Calculated properties

V_C near the interface of SiO2 on the polar faces of 4H-SiC, 4H-SiC(0001)/SiO2, Si face, interface 1, 1.3 Å inside the SiC, site coordination 4 Si | TASK (remark: one site in one model; a metastable level in HSE06; the same calculation in HSE06 missed its lab check) | trap energy ET − EV for the -1/-2 transition, with EV of 4H-SiC 2.44 eV